Simulation summary

copper aluminate in I4$_{1}$/amd | r2SCAN | elastic shear modulus 89.6 GPa | Young modulus 235 GPa | Poisson coefficient 0.31 | density 4.62 g/cm3 | K 200 GPa | universal anisotropic index 0.33 [observed: CuAl2O4 (Fd-3m): density 4532 kg/m³ (293 K)]
Ge2 Pd1 Rh1 Y1 in I-4m2 | r2SCAN | V/N 17.7 Å^3/atom
LaAlSn2 in P4/mmm | r2SCAN | bandwidth of hyperbolic dispersion 0.00 eV | absorptive part ε$_{2}$ of the interband dielectric function averaged from 800 to 2500 nm 59
C6 Hf1 Ti5 in C2/m | r2SCAN | Drude plasma energy ħΩ_p 3.67 eV | v$_{F}$,rms 6.57 ×10⁵ m/s | ρ$_{0λ}$ product 25.1 ×10⁻¹⁶ Ω m² | lowest plasma frequency ω$_{p}$ 3.62 eV | maximum Drude plasma frequency 3.75 eV | ρ$_{0λ}$ along the best axis 24.1 ×10⁻¹⁶ Ω m²
Ge1 In2 Mg1 N4 in I-42m | HSE06 | calculated min. direct gap 1.95 eV | calculated band gap in the presence of spin-orbit coupling 1.95 eV
Cd2 Cu1 Np1 O6 in C2/m | r2SCAN+U | closest Np–O contact distance 1.94 Å | closest Cu–O contact distance 1.95 Å | closest Cd–O contact distance 2.16 Å
B2 O12 Rb3 Ta3 in P-62m | r2SCAN | magnitude of e²qQ/h at the Ta site 870 MHz | highest zero-field quadrupole resonance frequency of the Ta nuclei 186 MHz | principal component of the electric field gradient at the boron site 2.36 ×10²¹ V/m² | boron electric field gradient (EFG) asymmetry parameter 0.00 | magnitude of e²qQ/h at the B site 2.32 MHz | highest zero-field quadrupole resonance frequency of the B nuclei 1.16 MHz
Ra2PuSnO6 in Fm-3m, 119Sn Mössbauer spectrum | r2SCAN | Sn Mössbauer isomer shift with respect to CaSnO$_{3}$ or SnO$_{2}$ 0.18 mm/s | QS(Sn) -0.04 mm/s | principal component of the electric field gradient at the tin site 0.47 ×10²¹ V/m² | tin electric field gradient (EFG) asymmetry parameter 0.00
IrIn6Sb2 in P-62m | r2SCAN+rVV10 | Ir 5d partial density of states at the Fermi level per eV per Ir atom 0.43 | In 5s partial density of states at the Fermi level per eV per In atom 0.13 | In 5p partial density of states at the Fermi level per eV per In atom 0.18 | Sb 5s partial density of states at the Fermi level per eV per Sb atom 0.069 | Sb 5p partial density of states at the Fermi level per eV per Sb atom 0.24
Cu2 Ga1 S2 Se1 in Cc | r2SCAN | V/N 19.2 Å^3/atom
Ga1 Mn2 Se4 in Fd-3m | r2SCAN | average Bader volume of Mn 11.6 Å³ | average Bader volume of Ga 15.4 Å³ | average Bader volume of Se 29.2 Å³
Cs1 La1 O3 Pb1 in P2$_{1}$/m | r2SCAN+rVV10 shifted to the HSE06 gap | index of refraction at 12° to the a-axis for a wavelength of 589 nm 2.08 | principal refractive index at 589 nm (axis inclined 12° to c) 2.18 | refractive index n$_{b}$ at 589 nm 2.20
Hf1 Ti2 Zr6 in P6/mmm | r2SCAN | absorptive part ε$_{2}$ of the interband dielectric function averaged from 800 to 2500 nm 39
Ba4 In1 Sn1 in C2/c | r2SCAN | Ba 5d partial density of states at the Fermi level per eV per Ba atom 0.33 | In 5s partial density of states at the Fermi level per eV per In atom 0.025 | In 5p partial density of states at the Fermi level per eV per In atom 0.60 | Sn 5s partial density of states at the Fermi level per eV per Sn atom 0.016 | Sn 5p partial density of states at the Fermi level per eV per Sn atom 0.24
VFe6Ge in P4/mmm | r2SCAN | log-log slope of magnetic moment versus volume 1.23 | K 134 GPa
LuHSe in P-6m2 | r2SCAN | electron DOS effective mass 0.29 mₑ | N$_{c}$ at 300 K 3.9e+18 per cm³ | energy offset of the second conduction band from the first 2.00 eV | effective mass of holes 0.22 mₑ | m$_{h}$* (DOS) 0.28 mₑ | N$_{V}$ (300 K) 3.6e+18 per cm³
Ca2 Ga3 Rh4 Zn1 in P-4m2 | r2SCAN | E$_{f}$ -0.70 eV per atom
Co9 Y1 Zr2 in R3m | r2SCAN | magnetic polarization J 0.80 T | spin polarisation at the Fermi level -52 %
V2RhAl2 in I4/mmm | r2SCAN | E$_{f}$ -0.59 eV per atom
Au3 Rb1 Se2 in P-3m1 | r2SCAN+rVV10 shifted to the HSE06 gap | zero-frequency electronic refractive index 2.64 | optical dielectric constant 6.96 | 589 nm refractive index 2.97 | static electronic birefringence 0.145 | birefringence at 589 nm 0.309 | photon energy at which the direct absorption coefficient reaches 1 μm⁻¹ 2.55 eV
BiFe2Si2O9 in P1 | r2SCAN+U+rVV10 shifted to the HSE06 gap | calculated absorption edge offset above E$_{g}$ 0.15 eV | photon energy at which the direct absorption coefficient reaches 10 μm⁻¹ 3.15 eV | direct absorption coefficient at 589 nm 0.00 per μm | η$_{max}$ of an ideal 0.5 μm thick solar cell (direct transitions only) 15.0 %
In1 Sb2 Se1 in P2$_{1}$/m | r2SCAN+rVV10 | average net Bader charge per In atom 0.84 e | average net Bader charge per Sb atom -0.01 e | average net Bader charge per Se atom -0.82 e
Cu2HgSnTeSe3 in Cm, 119Sn Mössbauer spectrum | r2SCAN+rVV10 | Sn Mössbauer isomer shift with respect to CaSnO$_{3}$ or SnO$_{2}$ 1.97 mm/s | QS(Sn) 0.19 mm/s | principal component of the electric field gradient at the tin site -2.16 ×10²¹ V/m² | tin electric field gradient (EFG) asymmetry parameter 0.63
CmBr$_{2}$F in R3m | r2SCAN+rVV10 | electron DOS effective mass 34 mₑ | N$_{c}$ at 300 K 4.9e+21 per cm³ | energy offset of the next same-spin conduction band 0.02 eV | energy of the opposite-spin conduction band minimum above the CBM 0.51 eV | effective mass of holes 1.1 mₑ | m$_{h}$* (DOS) 0.93 mₑ
Au1 C2 Y3 in P6$_{3}$/mmc | r2SCAN | closest Y–C contact distance 2.41 Å | closest Y–Au contact distance 3.12 Å
Ca1 Ga2 Mg1 Zn2 in P-3m1 | r2SCAN (remark: metallic, and in good metals electrons carry most of the heat) | Pugh's ratio B/G 1.50 | compressional wave velocity 4.80 km/s | transverse elastic wave velocity v$_{t}$ 2.85 km/s | mean sound velocity v$_{m}$ 3.16 km/s | T$_{D}$ 351 K | glass limit of κ$_{lat}$ 0.81 W/mK
β-MgCl2 in P-3m1 | r2SCAN+rVV10 | first-order pressure coefficient of the electronic gap -2.9 meV/GPa | calculated band-gap deformation potential dE_g/d ln V 0.06 eV | calculated volume deformation potential of the minimum direct band gap 0.06 eV | K 19.4 GPa
Ni3 Rb2 S4 in Fmmm | r2SCAN shifted to the HSE06 gap | zero-frequency electronic refractive index 2.37 | optical dielectric constant 5.64 | 589 nm refractive index 2.60 | static electronic birefringence 0.164 | birefringence at 589 nm 0.164 | photon energy at which the direct absorption coefficient reaches 1 μm⁻¹ 2.65 eV
Br1 H1 Pa1 Se1 in R3m | r2SCAN+rVV10 | Pa 6d partial density of states at the Fermi level per eV per Pa atom 0.087 | Pa 5f partial density of states at the Fermi level per eV per Pa atom 1.58 | H 1s partial density of states at the Fermi level per eV per H atom 0.00 | Se 4p partial density of states at the Fermi level per eV per Se atom 0.048 | Br 4p partial density of states at the Fermi level per eV per Br atom 0.026
KPH2S2 in C2/c | r2SCAN | E$_{f}$ -0.62 eV per atom
In6 Sc5 in Immm | r2SCAN | log-log slope of magnetic moment versus volume -0.71 | K 62.4 GPa
La3 O12 Sc4 Y1 in Pm | r2SCAN | conduction-band effective mass 1.60 mₑ